Calculated properties

| Compound | Case | Functional | Remark | Isotropic ¹¹⁹Sn hyperfine coupling a [MHz] | Axial ¹¹⁹Sn hyperfine coupling b (A∥ = a + 2b) [MHz] |
|---|---|---|---|---|---|
| rutile stannic oxide | complex formed by a substitutional Zn impurity at the Sn site and a substitutional N impurity at the O site (Zn_Sn–N_O), charge -2, spin 1/2, about C2v symmetry, nucleus: Sn with 5 O at 2.07 to 2.10 Å and 1 N at 2.08 Å, 2.08 Å from the atom with the most spin, mean of 2 alike | hybrid DFT (HSE06) | the isotropic part lacks core polarization | 523 | 10.7 |